First-principles data

1. Sn on Ga's site with added H near the interface of amorphous SiO2 on amorphous InGaZnO4, 2.6 Å into the amorphous InGaZnO4 from interface 1: DFT-HSE06 (remark: one site in one model; not checked against measurements) Eb (positive if bound) vs. interstitial H 6.0 Å into amorphous InGaZnO4, EF at the valence band maximum of amorphous InGaZnO4 -0.34 eV, EB, positive when bound, relative to interstitial H 6.0 Å deep in amorphous InGaZnO4, EF at the centre of the amorphous InGaZnO4 gap -0.34 eV, binding energy versus interstitial H 6.0 Å into amorphous InGaZnO4, positive if bound, n-type limit with EF at the a-InGaZnO4 CBM -0.34 eV